At the r²SCAN level, BeAl2SiN4 [I-42m] shows a me* of 0.37 m_0. At the MS2 level, MgCu2GeTe4 [I-42m] (remark: doubtful) shows a me* of 0.28 m_0. According to GFN1-xTB (tight binding), Mo4TeSSe6 [Cm] (remark: doubtful: it relaxed to a cell whose proportions differ from the given one's by over 8%) has a me* of 0.92 m_0. At the PBEsol level, KLiHgSe2 [I-4m2] shows a me* of 0.10 m_0. According to r2SCAN+rVV10, AlPS4 [I-4] has a me* of 0.77 m_0. At the AM05 level, CaGa2SiN4 [I-42m] shows a me* of 0.23 m_0. At the TASK level, LiHg2AlSe4 [I-4] shows a me* of 0.23 m_0. At the PBEsol level, Pb2HfGeN4 [Cm] shows a me* of 0.52 m_0. At the PBEsol level, Cs2CdTe2 [Ibam] shows a me* of 0.23 m_0. At the HSE06 level, Cd3Hg2S4Te [Imm2] shows a me* of 0.10 m_0. According to WC, Al3NPAs [Imm2] has a me* of 0.16 m_0. According to TASK, CaMg5Se6 [C2/m] has a me* of 0.41 m_0. According to HSE06, ZnAgGaTe3 [Cm] has a me* of 0.11 m_0. According to SCAN, ScInAl2N4 [R-3m] has a me* of 0.52 m_0. At the r2SCAN+D3(BJ) level, Ag2GaBSeS3 [P1] shows a me* of 0.21 m_0. According to GLLB-SC, PbCd4Se5 [Imm2] has a me* of 0.63 m_0. According to PBEsol, Cd2ZnSe2Te [P3m1] has a me* of 0.06 m_0. At the LDA level, InGaSe2 [Pmn21] shows a me* of 0.16 m_0. According to PBEsol, zinc aluminate [Cmcm] has a me* of 0.33 m_0. At the PBEsol level, HgInAlTe4 [I-4] shows a me* of 0.10 m_0. At the PBEsol level, RbIF2 [P63/mmc] shows a me* of 0.84 m_0. At the r²SCAN level, ScInTe3 [P21/m] (remark: doubtful) shows a me* of 0.43 m_0. According to r²SCAN, Sn2PtS6 [P-31m] has a me* of 0.70 m_0. According to r2SCAN+rVV10, YSc2Al3N6 [P-3m1] has a me* of 0.36 m_0.